DFT (PBE) run on PbCdSe2 (R3m) finished: hole conductivity effective mass (directional harmonic mean) = 0.742 m0
DFT (PBEsol) run on Na2HPO4 (sodium phosphate dibasic) (P2_1), -0.5% [010] uniaxial strain finished: theoretical minimum direct band gap = 4.985 eV
DFT (LDA) run on GeBi2Te4, sheet finished: theoretical bandgap energy = 0.5 eV
DFT (PBE) run on ScTaNb2Mn2 (Imm2) finished: density of states within about 0.2 eV of the Fermi energy = 0.717 states/eV per atom
PBEsol+D3 run on Sr3PbF8 (Pm-3m) finished: average electron effective mass = 1.09 m0
DFT (r2SCAN) run on W3MoSe6Te2 (Pmm2), -2% [001] uniaxial strain finished: theoretical minimum direct band gap = 0.950 eV
MACE-MPA-0+D3(BJ) (machine-learned potential) run on Sn2S3Se (P3m1), at 1 GPa finished: volume = 23 Å³ per atom
SevenNet-l3i5 (machine-learned potential) run on GeSc2Se2Te2 (R-3m) finished: Hill shear modulus = 7.03 GPa, polycrystalline Young's modulus (Hill) = 18.00 GPa, c11 = 44.53 GPa, c12 = 18.98 GPa, c13 = 4.13 GPa, c33 = 11.76 GPa
SevenNet-l3i5 (machine-learned potential) run on PbHf3Se8 (Cmmm), +1.5% [010] uniaxial strain finished: volume = 28 Å³ per atom
DFT (LDA) run on WS2 (P63/mmc), +3% uniaxial strain along [1-100] finished: energy relative to the unstrained structure = 11.34 meV per atom, σ (uniaxial, tension positive) = 7.038 GPa
HSE06@PBE run on Li2TaNbO6 (R-3), -3% [11-20] uniaxial strain finished: theoretical minimum direct band gap = 4.849 eV
DFT (r2SCAN) run on InBNP (P3m1) finished: Hill shear modulus = 80.40 GPa, polycrystalline Young's modulus (Hill) = 201.9 GPa, c11 = 256.5 GPa, c12 = 69.12 GPa, c13 = 54.97 GPa, c33 = 381.9 GPa